* tetragonal MoP (I41md): DFT (r2SCAN) zz component of the Mo electric-field-gradient tensor in its principal axis system -2.41 ×10²¹ V/m², EFG asymmetry (Mo) 0.88, unsigned quadrupole coupling constant (QCC) of Mo 1.28 MHz, frequency of the uppermost Mo NQR line 0.346 MHz, zz component of the P electric-field-gradient tensor in its principal axis system -1.12 ×10²¹ V/m², EFG asymmetry (P) 0.75